Simulation summary

Ga1 Li3 (Fm-3m) was studied in PBEsol, where its formation energy equals -0.21 eV/atom.

Within r²SCAN, NbNiAs (P-62m) is found to have a formation energy of -0.53 eV/atom.

C1 N2 Ti1 V2 (P3m1) was studied in r²SCAN, where its formation energy equals -1.00 eV/atom.

Within PBEsol, tin(IV) sulfide (Fd-3m) is found to have a formation energy of -0.44 eV/atom. Measurements on SnS2 (P-3m1) find a formation enthalpy of -40 kcal/mol (298 K).

Within PET-OMat-S (machine-learned potential), Ag1 Ga7 (Fm-3m) is found to have a formation energy of 0.04 eV/atom.

strontium aluminum niobate (Fm-3m) was studied in r²SCAN, where its formation energy equals -3.30 eV/atom.

Within TM, Ag1 As1 C1 O1 (P21/m) (remark: doubtful: it includes the strain energy of another functional's geometry) is found to have a formation energy of 0.03 eV/atom.

Ag1 Cu2 Pt1 (Fm-3m) was studied in HSE06 (remark: doubtful: it includes the strain energy of another functional's geometry), where its formation energy equals -0.08 eV/atom.

Hf3TiSn2 (Fmm2) was studied in PBEsol, where its formation energy equals -0.30 eV/atom.

Within PBEsol, Ti3Co2Ag3 (P-62m) is found to have a formation energy of -0.18 eV/atom.

diplatinum silicide (I4/mmm) was studied in rev-vdW-DF2, where its formation energy equals -0.63 eV/atom. When it is measured, the formation enthalpy is -213 kJ/mol (298 K).

Within LDA, WAs2 (P6422) is found to have a formation energy of 0.30 eV/atom.

Within N12, Ca2 Pd1 Zn2 (Immm) is found to have a formation energy of -0.35 eV/atom.

Ga1 In3 P3 Sb1 (Pmm2) was studied in LDA (remark: doubtful: it includes the strain energy of another functional's geometry), where its formation energy equals -0.17 eV/atom.

Sb2Te3 (Fdd2) was studied in HSE06, where its formation energy equals -0.04 eV/atom. When Sb2Te3 (rhombohedral, R-3m) is measured, the formation enthalpy is -56.5 kJ/mol (298 K).

Within r2SCAN+rVV10, Al5 Ga3 Sr2 (P-4m2) is found to have a formation energy of -0.37 eV/atom.

Al1 S1 Sb1 Si1 (P3m1) was studied in LDA (remark: doubtful: it includes the strain energy of another functional's geometry), where its formation energy equals -0.37 eV/atom.

Cs1 Ga1 H1 Sb1 (P3m1) was studied in PBEsol, where its formation energy equals -0.34 eV/atom.

Within LDA, Al1 Sn1 Y6 (P4/mmm) (remark: doubtful: it includes the strain energy of another functional's geometry) is found to have a formation energy of -0.34 eV/atom.

Within r2SCAN+SOC, MgHgTe2 (I-42d) is found to have a formation energy of -0.63 eV/atom.

Mo3S5Se (P3m1) was studied in r2SCAN+D3(BJ)-ATM, where its formation energy equals -1.01 eV/atom.

K2 Pd1 S2 (Cmc21) was studied in PBEsol, where its formation energy equals -0.94 eV/atom.

Ba1 La2 Te5 Zn1 (I4/mcm) was studied in r2SCAN+D4, where its formation energy equals -1.61 eV/atom.

Au1 Bi1 K1 Rb1 (Ama2) was studied in r2SCAN+D3(BJ)-ATM, where its formation energy equals -0.51 eV/atom.